Computed values

BeZnO2 (P3m1), +1.5% biaxial strain in the (0001) plane, other dimensions held / PBE0@PBE / calculated lowest direct bandgap 4.680 eV